Calculated properties

Tl primary knock-on atom in GaAs by PBEsol Born-Oppenheimer dynamics → Ed 8.29 eV